Within HSE06 ΔSCF on r2SCAN+rVV10 geometries, a surface Al atom (bonded to 3 O, and to Cl of the adsorbate; 0.2 Å above the adsorbate-free surface's top heavy atom) beside intact adsorbed Cl2 on clean α-Al2O3(0001) surface (surface coverage 0.73 nm⁻²) (remark: its lab check passed, but had no case like this; at best metastable, as a reacted form is lower) is found to have a core-level Al 2p3/2 binding-energy shift (relative to the substrate's own line) of 0.31 eV.